Calculated properties

compound & case & method & remark & Cl 2p3/2 binding energy (referenced to the Fermi level, calibrated to one measured line) [eV] \\
\hline
clean TiN(100) slab & Cl atom (bonded to Mo) of intact adsorbed MoCl5, at a coverage of 0.86/nm² & r2SCAN ΔSCF on r2SCAN+rVV10 geometries & its lab check passed, but had no case like this; may be in another magnetic state; a charge-transfer final state, so the main line may lie higher & 196.91 \\